According to PBEsol, SnPb3F8 (Pm-3m) (remark: doubtful: the cell and its end members may not have kept one structure) has a ΔH_mix relative to PbF2 (Fm-3m) and SnF2 (Fm-3m) of 0.301 meV per atom.
At the PBE level, monoclinic AlSc2N3(1 0 0) (#12) (9.2 Å film) shows a VBM depth below vacuum of 4.06 eV.